compound, symmetry, case, method, remark, result
LuYLa2O6, #14, "neutral antisite Y on the Lu sublattice (Y_{Lu}), 40-atom cell, from the pure elements", r2SCAN+D3(BJ), -, ΔE_f 0.11 eV
titanium trisulfide, #11, "Lu dopant on a Ti site (Lu_{Ti}), 1 in 8", vdW-DF2, doubtful: it includes the strain energy of another functional's geometry, energy of substitution -0.45 eV
Nb2HfSb, #63, "Sn dopant on a Sb site (Sn_{Sb}), 5.56% Sn", PBEsol, -, density of states within about 0.4 eV of the Fermi energy 0.727 states/eV per atom
NbTi3, #38, "(010) surface, 7.9 Å film", vdW-DF-cx, doubtful: it includes the strain energy of another functional's geometry, surface energy σ 2.27 J/m^2
Rh2NiZn4, I4/mmm, "Al substituting for Zn, 1 in 16", PET-MAD-S 1.6 (machine-learned potential), -, energy of substitution -0.96 eV
Ni2YbAs2, #69, -, r2SCAN, "doubtful: the average over energy may be far from the value at the Fermi level itself, and can even change the other way", density of states within about 0.4 eV of the Fermi energy 2.039 states/eV per atom
Zn7HgS4Te4, #156, "P dopant on a Te site (P_{Te}) (site 4 of 4), 1 in 12", B3LYP, -, calculated largest energy gap near the Fermi level 0.225 eV; calculated HOMO-LUMO gap 0.000 eV
NbZr4CN4, #160, "neutral N vacancy defect (Vac_{N}) (site 2 of 4), 30-atom cell", HSE06, -, density of states within about 0.4 eV of the Fermi energy 0.304 states/eV per atom